## Nb2MoNi (Fm-3m)
HSE06 hybrid DFT results
Poisson's ratio (Hill average): 0.366
longitudinal speed of sound in a polycrystal: 5.725 km/s
transverse speed of sound in a polycrystal: 2.628 km/s
elastic Debye temperature: 353.9 K

## LaAsO3 (R3m)
MACE-MPA-0 (machine-learned potential) results
bulk modulus: 48 GPa